| formula | symmetry | method | remark | energy of mixing from In4Se3S and In4Te3S in the Pm structure [meV/atom] |
|---|---|---|---|---|
| In$_4$Te$_2$SeS | Pm, monoclinic | RPBE | doubtful: it includes the strain energy of another functional's geometry | -0.492 |